Calculated properties

According to PBEsol with a finer k-mesh on r2SCAN+rVV10 geometries, a shorted capacitor of polar (Pca21) Hf0.5Zr0.5O2 (001) between Mo(110) electrodes (8 cation planes thick, ordered alloy, bcc Mo strained to fit the film, abrupt single-domain model, polarization counted from cubic fluorite, with 1/2 O added and 1/2 H added for each outermost cation at its top interface, at the bottom electrode) (remark: the same calculation in r2SCAN+rVV10 missed its lab check; includes any change in the interface's bonding) has a ferroelectric modulation of the electron barrier height (polarisation away from minus towards the electrode) of 0.06 eV.